Computed values

amorphous oxide of In and Ga in the atomic ratio 1:2, Ga atom (with a share of the trapped electrons; neighbours O at 1.84, 1.89 and 1.94 Å; nearest metal In at 2.55 Å; 1.39 Å from the defect) at an O vacancy (charge 0; the missing O was bonded to 2 In and 1 Ga; nearest metals Ga at 1.4 Å, In at 2.1 Å, In at 2.5 Å, Ga at 2.9 Å and Ga at 3.3 Å); r²SCAN (remark: such values missed their lab check; a learned potential made the glass); ⁷¹Ga quadrupolar coupling constant C_Q -19.6 MHz; quadrupolar asymmetry parameter η_Q 0.26
amorphous 1:4:1 indium-gallium-zinc oxide, Ga atom (bonded to 4 O; 3.30 Å from the defect) at interstitial H (charge -1; as H on metal; nearest metals Ga at 1.7 Å, Ga at 1.8 Å, Ga at 2.6 Å, Zn at 2.7 Å and In at 3.1 Å); LAK on r2SCAN geometries (remark: such values missed their lab check; a learned potential made the glass; usually not the lowest form at this charge); ⁷¹Ga quadrupolar coupling constant C_Q -24.0 MHz
amorphous oxide of In and Ga in the atomic ratio 1:5, Ga atom (with a share of the trapped electrons; neighbours O at 1.89, 1.91 and 1.94 Å; nearest metal Ga at 2.47 Å; 2.8 Å from the defect) at interstitial H (charge -1; as a hydroxyl; nearest metals Ga at 2.6 Å, In at 2.7 Å, Ga at 2.8 Å, Ga at 3.1 Å and Ga at 3.2 Å); r²SCAN (remark: such values missed their lab check; a learned potential made the glass; metals trap two of the electrons, and in HSE06 such forms are almost never as stable as charge +1; includes a lasting rearrangement of the glass); ⁷¹Ga quadrupolar coupling constant C_Q 18.1 MHz; quadrupolar asymmetry parameter η_Q 0.76
amorphous oxide of Ga and Zn in the atomic ratio 5:1, Ga atom (bonded to 4 O; 3.58 Å from the defect) at interstitial H (charge -1; as a hydroxyl; nearest metals Ga at 2.3 Å, Ga at 2.5 Å, Ga at 2.6 Å, Zn at 2.7 Å and Ga at 2.9 Å); r²SCAN (remark: such values missed their lab check; a learned potential made the glass; metals trap two of the electrons; the sign means little, as η is near 1); ⁷¹Ga quadrupolar coupling constant C_Q -17.9 MHz; quadrupolar asymmetry parameter η_Q 0.99
amorphous Ga2O3, Ga atom (bonded to 4 O; 3.85 Å from the defect) at an O vacancy (charge 0; the missing O was bonded to 4 Ga; nearest metals Ga at 2.0 Å, Ga at 2.1 Å, Ga at 2.3 Å, Ga at 2.3 Å and Ga at 3.1 Å); HSE06 on r2SCAN geometries (remark: such values missed their lab check; a learned potential made the glass); ⁷¹Ga quadrupolar coupling constant C_Q 19.4 MHz
amorphous oxide of Ga and Zn in the atomic ratio 2:1, Ga atom (bonded to 5 O at 1.86 to 2.04 Å), pristine structure from quench run 7; r2SCAN with semicore states (remark: such values missed their lab check; a learned potential made the glass); ⁷¹Ga quadrupolar coupling constant C_Q -21.5 MHz
amorphous Ga-Zn oxide (Ga:Zn = 1:1), Ga atom (bonded to 4 O; 2.50 Å from the defect) at interstitial H (charge -1; as a hydroxyl; nearest metals Zn at 2.4 Å, Ga at 2.5 Å, Ga at 2.6 Å, Zn at 2.6 Å and Ga at 2.9 Å); LAK on r2SCAN geometries (remark: such values missed their lab check; a learned potential made the glass; metals trap two of the electrons; the sign means little, as η is near 1); ⁷¹Ga quadrupolar coupling constant C_Q 18.3 MHz
amorphous 3:2:1 indium-gallium-zinc oxide, Ga atom (bonded to 5 O; 3.53 Å from the defect) at an O vacancy with one H 3.5 Å away (charge -1; as H on metal; the missing O was bonded to 1 Ga and 3 Zn; the metals nearest to the vacant site are Zn at 1.5 Å, Ga at 1.7 Å, Zn at 2.0 Å, In at 3.3 Å and Ga at 3.5 Å); HSE06 on r2SCAN geometries (remark: such values missed their lab check; a learned potential made the glass; metals trap two of the electrons, and in HSE06 such forms are almost never as stable as charge +1); ⁷¹Ga quadrupolar coupling constant C_Q -6.6 MHz